Simulation summary

NiLaSiN (#129), (100) surface, 5.7 Å thick film by r²SCAN -> N(E) within ~0.2 eV of E_F 0.446 states/eV per atom
USi3 (#221), (111) surface, 11.5 Å thick film by PBEsol -> N(E) within ~0.2 eV of E_F 1.085 states/eV per atom
Mo2WTa (#123), (110) surface, 4.5 Å thick film by PBEsol -> N(E) within ~0.2 eV of E_F 1.121 states/eV per atom
La2IrRhB2N2 (P-4m2), (001) surface, 22.5 Å film by MGGAC -> N(E) within ~0.2 eV of E_F 0.217 states/eV per atom
Zn3ScMg (#63) by HSE06 -> N(E) within ~0.2 eV of E_F 0.397 states/eV per atom
Co2CaP2 (#129), (100) surface, 11.5 Å thick film by HSE06 -> N(E) within ~0.2 eV of E_F 0.321 states/eV per atom
LaRhAgGa2 (P4/nmm) by HSE06 -> N(E) within ~0.2 eV of E_F 0.433 states/eV per atom
ScZr2Zn6 (P6/mmm), (10-10) surface, 19.2 Å film by LDA -> N(E) within ~0.2 eV of E_F 0.925 states/eV per atom
NiCaSi2 (#194) by LDA -> N(E) within ~0.2 eV of E_F 0.314 states/eV per atom
Mo6WTa5 (#71), (001) surface, 20.3 Å thick film by HISS -> N(E) within ~0.2 eV of E_F 0.565 states/eV per atom
Nb8Pt, (110) film, about 14 Å thick by r²SCAN -> N(E) within ~0.2 eV of E_F 0.994 states/eV per atom
CuAg3 (#129), (100) surface, 7.1 Å thick film by r²SCAN -> N(E) within ~0.2 eV of E_F 0.277 states/eV per atom
CaBa (#129) by LDA -> N(E) within ~0.2 eV of E_F 1.252 states/eV per atom, mean magnitude of the group velocity on the Fermi surface 2.076 10⁵ m/s
MoCo2, (001) film, about 8 Å thick ({0001} on the underlying hexagonal axes) by r²SCAN -> N(E) within ~0.2 eV of E_F 0.960 states/eV per atom, spin polarisation in the vicinity of the Fermi level -9.07 %, maximum site-projected spin moment 1.554 Bohr magnetons
PdNiAuIn2 (P3m1), (11-20) surface, 4.3 Å film by HSE06 (remark: doubtful) -> N(E) within ~0.2 eV of E_F 0.423 states/eV per atom
Pt2Co (#139), (100) surface, 4.0 Å thick film by r2SCAN+rVV10 -> N(E) within ~0.2 eV of E_F 0.811 states/eV per atom, spin polarisation in the vicinity of the Fermi level -54.73 %, maximum site-projected spin moment 2.267 Bohr magnetons
Nb2ZrHfN4 (#156), (11-20) surface, 4.6 Å thick film by PBEsol -> N(E) within ~0.2 eV of E_F 0.696 states/eV per atom
PtMoTi3 (#63) by PBEsol -> N(E) within ~0.2 eV of E_F 0.700 states/eV per atom
TaNbC2 (P4/nmm), (100) surface, 7.9 Å film by r2SCAN+SOC -> N(E) within ~0.2 eV of E_F 0.398 states/eV per atom
Zn4Cr, (110)-oriented film, ~13 Å thick ({210} of the parent cubic lattice), outermost Zn replaced by Ag by r²SCAN -> N(E) within ~0.2 eV of E_F 0.299 states/eV per atom, spin polarisation in the vicinity of the Fermi level -7.98 %
AlWTi2 (#123), (110) surface, 11.4 Å thick film by rMS-RPBEl -> N(E) within ~0.2 eV of E_F 0.885 states/eV per atom
AgCuAu2Sn2 (Immm), (001) surface, 20.3 Å film by PBEsol (remark: doubtful) -> N(E) within ~0.2 eV of E_F 0.410 states/eV per atom
Ag3W5 (#71), (010) surface, 11.3 Å thick film by PBEsol -> N(E) within ~0.2 eV of E_F 0.830 states/eV per atom
CuNb2 (#129), (001) surface, 9.0 Å thick film by r2SCAN+SOC -> N(E) within ~0.2 eV of E_F 0.999 states/eV per atom